Computed values

* tetragonal Pt2Cu(001) slab (space group I4/mmm), 16.7 Å film: r²SCAN density of states within about 0.2 eV of the Fermi level 1.269 states/eV per atom
* tetragonal BaGa3Al(100) slab (space group I4mm), 6.8 Å film: r²SCAN density of states within about 0.2 eV of the Fermi level 0.549 states/eV per atom